DFT results

Mg3Zn2O5 (R-3m) (+3% uniaxial strain along [0001]) was studied in DFT-PBEsol, where its unit cell dimension a equals 2.982 angstrom, its c-axis lattice parameter equals 37.63 angstrom, its D_calc equals 4.876 g/cc, its mean nearest-neighbour (NN) spacing equals 2.121 angstrom, its distance from magnesium to the closest atom in its first coordination shell equals 2.111 angstrom and its maximum first-shell Mg–neighbour separation r_max equals 2.127 angstrom.
Experimentally, unstrained MgAu (CsCl type (B2), Pm-3m) has a = 3.266 Å. Within DFT-PBE, B2 MgAu ((111) in-plane biaxial strain of +3%) is found to have a unit cell dimension a of 3.351 angstrom, a D_calc of 9.776 g/cc, a mean nearest-neighbour (NN) spacing of 2.812 angstrom, a distance from gold to the closest atom in its first coordination shell of 2.812 angstrom, a maximum first-shell Au–neighbour separation r_max of 2.932 angstrom and an out-of-plane strain normal to (111) of -1.708 %.
Within DFT-PBE, Li5Sb (R32) ((0001) in-plane biaxial strain of +0.8%) is found to have a unit cell dimension a of 5.157 angstrom, a c-axis lattice parameter of 14.57 angstrom, a D_calc of 2.323 g/cc, a mean nearest-neighbour (NN) spacing of 2.888 angstrom, a distance from lithium to the closest atom in its first coordination shell of 2.875 angstrom and a maximum first-shell Li–neighbour separation r_max of 3.146 angstrom.
KGdIr2Se6 (P4/mmm) ((001) in-plane biaxial strain of +1.2%) was studied in DFT-PBE, where its unit cell dimension a equals 4.882 angstrom, its c-axis lattice parameter equals 10.17 angstrom, its D_calc equals 7.223 g/cc, its mean nearest-neighbour (NN) spacing equals 2.664 angstrom, its distance from selenium to the closest atom in its first coordination shell equals 2.367 angstrom and its maximum first-shell Se–neighbour separation r_max equals 3.452 angstrom.
Within DFT-PBEsol, AuCuSn8 (C222) is found to have a unit cell dimension a of 6.435 angstrom, a cell parameter along the b axis of 11.61 angstrom, a c-axis lattice parameter of 6.450 angstrom, a D_calc of 8.342 g/cc, a mean nearest-neighbour (NN) spacing of 2.773 angstrom and a distance from gold to the closest atom in its first coordination shell of 2.857 angstrom.
Fe2Si2O7 (C2/c) was studied in PBE+U, where its unit cell dimension a equals 7.063 angstrom, its cell parameter along the b axis equals 8.168 angstrom, its c-axis lattice parameter equals 9.600 angstrom and its conventional-cell β equals 109.7 °.
Within DFT-r2SCAN, LaBi3O8 (Cm) is found to have a unit cell dimension a of 15.43 angstrom, a cell parameter along the b axis of 4.143 angstrom, a c-axis lattice parameter of 5.610 angstrom, a D_calc of 8.276 g/cc, a mean nearest-neighbour (NN) spacing of 2.130 angstrom and a conventional-cell β of 90.52 °.
Within PBE+U, Cu2NiF4 (Imma) is found to have a unit cell dimension a of 5.670 angstrom, a cell parameter along the b axis of 6.211 angstrom and a c-axis lattice parameter of 10.14 angstrom.
ordered Hf0.5Zr0.5MoN2 (Pmm2) was studied in DFT-r2SCAN, where its unit cell dimension a equals 2.996 angstrom, its cell parameter along the b axis equals 5.566 angstrom, its c-axis lattice parameter equals 5.207 angstrom, its D_calc equals 9.898 g/cc, its mean nearest-neighbour (NN) spacing equals 2.208 angstrom and its distance from nitrogen to the closest atom in its first coordination shell equals 2.196 angstrom.
ordered Zr0.25Ti0.75O2 (C222) ((010) in-plane biaxial strain of +1.6%) was studied in DFT-PBE, where its unit cell dimension a equals 5.531 angstrom, its cell parameter along the b axis equals 9.802 angstrom, its c-axis lattice parameter equals 5.539 angstrom, its D_calc equals 4.013 g/cc, its mean nearest-neighbour (NN) spacing equals 1.976 angstrom and its distance from oxygen to the closest atom in its first coordination shell equals 1.945 angstrom.
Within DFT-r2SCAN, ordered K1.5Li0.5O (Pn-3m) (at p = 8 GPa) is found to have a unit cell dimension a of 5.829 angstrom, a D_calc of 2.620 g/cc, a mean nearest-neighbour (NN) spacing of 2.524 angstrom, a distance from lithium to the closest atom in its first coordination shell of 2.524 angstrom, a maximum first-shell Li–neighbour separation r_max of 2.524 angstrom and a volume change of -14.08 %.
Within DFT-PBE, B2NSb (P3m1) ((0001) in-plane biaxial strain of +1%) is found to have a unit cell dimension a of 3.261 angstrom, a c-axis lattice parameter of 5.385 angstrom, a D_calc of 5.271 g/cc, a mean nearest-neighbour (NN) spacing of 1.801 angstrom, a distance from nitrogen to the closest atom in its first coordination shell of 1.544 angstrom and a maximum first-shell N–neighbour separation r_max of 1.544 angstrom.
VTaCSi (R3m) was studied in DFT-PBE, where its unit cell dimension a equals 3.039 angstrom, its c-axis lattice parameter equals 19.48 angstrom, its D_calc equals 8.698 g/cc, its mean nearest-neighbour (NN) spacing equals 2.228 angstrom, its distance from carbon to the closest atom in its first coordination shell equals 2.030 angstrom and its maximum first-shell C–neighbour separation r_max equals 2.172 angstrom.
HfAgGe (I4/mmm) was studied in DFT-PBEsol, where its unit cell dimension a equals 3.843 angstrom, its c-axis lattice parameter equals 14.26 angstrom, its D_calc equals 11.32 g/cc and its mean nearest-neighbour (NN) spacing equals 2.689 angstrom.
Within DFT-PBE, ordered Mg0.5Zn0.5Te (P3m1) ((0001) in-plane biaxial strain of -1%) is found to have a unit cell dimension a of 4.428 angstrom, a c-axis lattice parameter of 7.433 angstrom, a D_calc of 4.537 g/cc, a mean nearest-neighbour (NN) spacing of 2.706 angstrom, a distance from zinc to the closest atom in its first coordination shell of 2.680 angstrom and a maximum first-shell Zn–neighbour separation r_max of 2.704 angstrom.
Mg2SnZnO4 (I4mm) (at p = 2 GPa) was studied in DFT-PBEsol, where its unit cell dimension a equals 3.062 angstrom, its c-axis lattice parameter equals 19.45 angstrom, its D_calc equals 5.403 g/cc, its mean nearest-neighbour (NN) spacing equals 2.066 angstrom, its distance from zinc to the closest atom in its first coordination shell equals 1.969 angstrom and its maximum first-shell Zn–neighbour separation r_max equals 2.174 angstrom.